Computed values

Compound, Symmetry, Case, Functional, Calculated electronic band gap [eV]
Cd5HgS6, P31m, in the unit cell of Cd5HgSe6, SOGGA11-X, 3.18